{"formula": "NaAlAsH", "sg": "P63mc", "xc": "PET-OMat-S (machine-learned potential)", "shear modulus (Hill average) [GPa]": 22.28, "Young's modulus (Hill average) [GPa]": 55.08, "elastic constant C11 [GPa]": 91.20, "elastic constant C12 [GPa]": 25.84, "elastic constant C13 [GPa]": 17.43, "elastic constant C33 [GPa]": 38.77}
{"formula": "HfGe2TiO8", "sg": "Cmm2", "xc": "DFT-r2SCAN", "shear modulus (Hill average) [GPa]": 125.7, "Young's modulus (Hill average) [GPa]": 320.5, "Poisson's ratio (Hill average)": 0.275, "longitudinal speed of sound in a polycrystal [km/s]": 7.796, "transverse speed of sound in a polycrystal [km/s]": 4.346}
{"formula": "Ag2GaScS4", "sg": "I-4", "xc": "PET-OMAD-S (machine-learned potential)", "shear modulus (Hill average) [GPa]": 13.71, "Young's modulus (Hill average) [GPa]": 38.46, "elastic constant C11 [GPa]": 76.12, "elastic constant C12 [GPa]": 60.43, "elastic constant C13 [GPa]": 59.65, "elastic constant C33 [GPa]": 83.61}
{"formula": "Mg2Ge2PN3", "sg": "C2", "xc": "DFT-PBEsol", "shear modulus (Hill average) [GPa]": 56.56, "Young's modulus (Hill average) [GPa]": 146.3, "highest zone-centre vibration of the computed cell [cm⁻¹]": 676.7, "energy of mixing from MgGeP2 and MgGeN2 in the I-42d structure [meV/atom]": 121.5, "Poisson's ratio (Hill average)": 0.293, "longitudinal speed of sound in a polycrystal [km/s]": 6.929}
{"formula": "SiGeTe2I2", "sg": "P-1", "xc": "PET-MAD-S 1.6+D3(BJ) (machine-learned potential)", "shear modulus (Hill average) [GPa]": 9.38, "Young's modulus (Hill average) [GPa]": 23.36, "highest zone-centre vibration of the computed cell [cm⁻¹]": 408.8, "energy of mixing from SiTeI and GeTeI in the C2/m structure [meV/atom]": -0.216, "Poisson's ratio (Hill average)": 0.244}
{"formula": "Na5InO4", "sg": "P2/m", "xc": "SevenNet-l3i5 (machine-learned potential)", "shear modulus (Hill average) [GPa]": 18.93, "Young's modulus (Hill average) [GPa]": 50.85, "Poisson's ratio (Hill average)": 0.343, "longitudinal speed of sound in a polycrystal [km/s]": 4.698, "transverse speed of sound in a polycrystal [km/s]": 2.297, "elastic Debye temperature [K]": 321.9}
{"formula": "Lu3NbN4", "sg": "Cmmm", "xc": "SevenNet-0 (machine-learned potential)", "shear modulus (Hill average) [GPa]": 92.58, "Young's modulus (Hill average) [GPa]": 239.6, "Poisson's ratio (Hill average)": 0.294, "longitudinal speed of sound in a polycrystal [km/s]": 5.341, "transverse speed of sound in a polycrystal [km/s]": 2.884, "elastic Debye temperature [K]": 412.2}
{"formula": "Rb3LuBr4Cl2", "sg": "P-1", "xc": "DFT-PBEsol", "shear modulus (Hill average) [GPa]": 5.37, "Young's modulus (Hill average) [GPa]": 14.19, "highest zone-centre vibration of the computed cell [cm⁻¹]": 247.7, "energy of mixing from Rb3LuCl6 and Rb3LuBr6 in the R-3 structure [meV/atom]": -6.595, "Poisson's ratio (Hill average)": 0.322, "longitudinal speed of sound in a polycrystal [km/s]": 2.345}
{"formula": "Ti4CuAl3", "sg": "P4/mmm", "xc": "MACE-MPA-0 (machine-learned potential)", "shear modulus (Hill average) [GPa]": 61.43, "Young's modulus (Hill average) [GPa]": 158.3, "elastic constant C11 [GPa]": 199.5, "elastic constant C12 [GPa]": 69.17, "elastic constant C13 [GPa]": 104.7, "elastic constant C33 [GPa]": 165.1}
{"formula": "SnZr3SSe7", "sg": "P3m1", "xc": "rVV10", "shear modulus (Hill average) [GPa]": 20.65, "Young's modulus (Hill average) [GPa]": 51.87, "elastic constant C11 [GPa]": 106.4, "elastic constant C12 [GPa]": 25.63, "elastic constant C13 [GPa]": 12.83}
{"formula": "La4Cu3Ge", "sg": "Pmm2", "xc": "MACE-MPA-0 (machine-learned potential)", "shear modulus (Hill average) [GPa]": 9.89, "Young's modulus (Hill average) [GPa]": 27.50, "highest zone-centre vibration of the computed cell [cm⁻¹]": 147.8, "Poisson's ratio (Hill average)": 0.390, "longitudinal speed of sound in a polycrystal [km/s]": 2.867, "transverse speed of sound in a polycrystal [km/s]": 1.216}
{"formula": "CaFeS2O8", "sg": "C2/m", "xc": "B3LYP", "shear modulus (Hill average) [GPa]": 32.32, "Young's modulus (Hill average) [GPa]": 81.23, "largest spin moment on one atom [μB]": 3.568, "Poisson's ratio (Hill average)": 0.257, "longitudinal speed of sound in a polycrystal [km/s]": 5.720, "transverse speed of sound in a polycrystal [km/s]": 3.273}
{"formula": "CrGaNbVO8", "sg": "Cm", "xc": "DFT-PBEsol", "shear modulus (Hill average) [GPa]": 50.37, "Young's modulus (Hill average) [GPa]": 128.4, "highest zone-centre vibration of the computed cell [cm⁻¹]": 907.5, "largest spin moment on one atom [μB]": 2.360, "energy of mixing from CrGaV2O8 and CrGaNb2O8 in the C2/m structure [meV/atom]": 8.056, "Poisson's ratio (Hill average)": 0.275}
{"formula": "YPd2CuGa2", "sg": "P-3m1", "xc": "PET-OMat-S (machine-learned potential)", "shear modulus (Hill average) [GPa]": 13.93, "Young's modulus (Hill average) [GPa]": 39.92, "elastic constant C11 [GPa]": 170.0, "elastic constant C12 [GPa]": 100.2, "elastic constant C13 [GPa]": 75.69, "elastic constant C33 [GPa]": 100.9}
{"formula": "CaAlF6", "sg": "Fm-3m", "xc": "PET-MAD-S 1.6 (machine-learned potential)", "shear modulus (Hill average) [GPa]": 22.59, "Young's modulus (Hill average) [GPa]": 60.69, "elastic constant C11 [GPa]": 159.9, "elastic constant C12 [GPa]": 16.78, "elastic constant C44 [GPa]": 7.68, "Poisson's ratio (Hill average)": 0.343}
{"formula": "Ca2MgO3", "sg": "P-3m1", "xc": "rigid-ion Morse (force field)", "shear modulus (Hill average) [GPa]": 63.54, "Young's modulus (Hill average) [GPa]": 164.0, "elastic constant C11 [GPa]": 193.5, "elastic constant C12 [GPa]": 96.61, "elastic constant C13 [GPa]": 93.12, "elastic constant C33 [GPa]": 223.0}